DFT results

According to mBEEF, Ba2FePbO6 (P4/mmm) has a calculated band gap of 0.00 eV.